{"formula": "SrAu2Be2", "sg": "I4/mmm", "xc": "r²SCAN", "magnetic moment [μB/atom]": 0.00}
{"formula": "CuMg3O4", "sg": "I4/mcm", "xc": "a test of r2SCAN's magnetic order (no splitting calculated)", "mean altermagnetic splitting in HSE06 [eV]": 0.000}
{"formula": "RbInS2", "sg": "I4/mcm", "xc": "r²SCAN", "theoretical band gap [eV]": 2.72}
{"formula": "Cr5O9Cl6", "sg": "R3", "case": "metal: Li", "xc": "r2SCAN+rVV10", "reduction limit against Li [V]": 4.25, "capacity for Li of the first step of reduction [mAh/g]": 109}